Computed values

formula, space group, system, theory, remark, result
Cd2Pb3S5, R3m, -, rev-vdW-DF2, -, formation enthalpy -0.63 eV atom⁻¹
TiCo4Al5, P4/mmm, -, r2SCAN, -, formation enthalpy -0.54 eV atom⁻¹
BiSc5Se4, Immm, -0.5% biaxial strain parallel to (001), PBEsol, -, density of states within about 0.2 eV of the Fermi energy 0.547 states/eV per atom; ΔE vs. the undeformed cell 0.450 meV/atom; mean biaxial stress (tension positive) -0.747 GPa
NbPtAl, P-62m, -, optPBE-vdW, -, density of states within about 0.2 eV of the Fermi energy 0.736 states/eV per atom
FeAu2In, Pmmm, +1.5% uniaxial strain along [100], r2SCAN, -, density of states within about 0.4 eV of the Fermi energy 0.514 states/eV per atom; maximum spin magnetic moment on a single atom 3.092 Bohr magnetons; ΔE vs. the undeformed cell 0.488 meV/atom; stress along the uniaxial loading direction (positive for tension) 0.852 GPa
Rh5Al3, Cmmm, +2% biaxial strain in the (010) plane, HSE06, -, volume per atom 13.7 Å³ per atom
Sr4In3Al, Pmm2, +2.4% shear strain between [100] and [001], r2SCAN, -, density of states within about 0.2 eV of the Fermi energy 0.524 states/eV per atom; ΔE vs. the undeformed cell 0.747 meV/atom; stress in shear 0.300 GPa
AlNiRu2, P4/mmm, -, r2SCAN, -, density of states within about 0.2 eV of the Fermi energy 0.786 states/eV per atom; mean Fermi speed 3.931 10⁵ m/s; GH 127.0 GPa; Hill-averaged Young's modulus 325.4 GPa; elastic constant C11 459.9 GPa; elastic constant C12 85.11 GPa
LaPbPSe, R3m, -, PBEsol+D3(BJ), -, direction-averaged hole mass mh (harmonic mean) 0.290 m_0
Mo2TiS8, C2/m, lattice parameters set to ZrMo2S8 values, r²SCAN+rVV10, -, mean distance to the closest neighbouring atom 2.242 Å; average of the 6 shortest interatomic distances from the Ti site 2.435 Å
InCd2AuS4, I-42m, -, HSE06, -, calculated direct band gap 1.149 eV
SnFeLaSrO6, Pc, -, CAM-B3LYP, not the ground state, maximum spin magnetic moment on a single atom 4.187 Bohr magnetons